Simulation summary

ordered BeSe₀.₅Te₀.₅ (P4̄m2), neutral interstitial O atom, relative to the pure elements, supercell of 32 atoms
functional: HSE06
remark: doubtful: it includes the strain energy of another functional's geometry
E_form: -0.76 eV

geikielite (magnesium titanate), (101̄1)-oriented surface, 12.5 Å thick film
functional: r²SCAN
calculated E_gap: 3.79 eV
observed: bulk MgTiO3 (geikielite, R-3): band gap 3.7 eV

Nb₂WSi₂ (P4/mbm)
functional: SevenNet-0 (machine-learned potential)
enthalpy of formation: -0.56 eV/atom

HfFe₆Ga₆ (Immm), neutral Hf-on-Fe antisite defect (site 2 of 2), 26 atoms per supercell
functional: HSEsol
near-Fermi-level density of states (DOS, window half-width ≈ 0.4 eV): 0.311 states/eV per atom
spin polarization ratio near the Fermi energy: -12.56 %
M_tot per cell: 25.9 μ_B
maximum spin magnetic moment on a single atom: 2.920 μ_B

MnFe₄Ni₂Ga (Amm2)
functional: r²SCAN
remark: doubtful
highest Γ-point phonon frequency of the simulation cell: 294.3 cm^-1
enthalpy of mixing ΔH_mix from the P6̄m2 end members MnFe₆Ga and MnNi₆Ga: -8.312 meV/atom

NbVO₅ (P2₁/m), (010)-oriented surface, 9.2 Å thick film
functional: PBEsol
EA: 5.24 eV

CuZn3Ga (Cmcm), (010) surface, 23.0 Å film
functional: LDA
work function: 3.96 eV

TaVWSi6 (Fmm2), (100) surface, 9.1 Å film
functional: r²SCAN
near-Fermi-level density of states (DOS, window half-width ≈ 0.2 eV): 0.520 states/eV per atom

ordered RuCl₂.₅I₀.₅ (Amm2), neutral Cl vacancy defect (site 3 of 3), 32 atoms per supercell
functional: r²SCAN
near-Fermi-level density of states (DOS, window half-width ≈ 0.4 eV): 0.670 states/eV per atom

HfSnGe2O8 (C2/m)
functional: LDA
calculated widest band gap in the vicinity of the Fermi level: 1.890 eV
calculated E_LUMO − E_HOMO: 1.890 eV

Mn₂GeBr₆ (C2/m), free-standing 2D crystal, thickness 1 layer
functional: HSE06
remark: doubtful: the result may have an error that comes from the set-up or the analysis
effective mass of electrons: 0.57 m_0

NdScGe (I4/mmm)
functional: v2-sregTM
net spin moment: 1.33 μ_B/atom

NbPd14Au (P4/mmm), neutral Pd vacancy (site 2 of 5), 32-atom cell
functional: r²SCAN+SOC
near-Fermi-level density of states (DOS, window half-width ≈ 0.4 eV): 1.038 states/eV per atom

L12-ordered Fe₃Pt, substitutional Sn impurity at the Pt site, site fraction 1/8
functional: PBEsol
near-Fermi-level density of states (DOS, window half-width ≈ 0.4 eV): 1.223 states/eV per atom
spin polarization ratio near the Fermi energy: -23.62 %
maximum spin magnetic moment on a single atom: 2.533 μ_B

orthorhombic copper germanate (Pmma)
functional: BEEF-vdW
remark: not the ground state
maximum spin magnetic moment on a single atom: 0.631 μ_B

Bi₂Si₃O₉ (P6₃/m), substitutional vanadium impurity at the Bi site, site fraction 1/4
functional: PBEsol+U
M_tot per cell: 2 μ_B
maximum spin magnetic moment on a single atom: 1.910 μ_B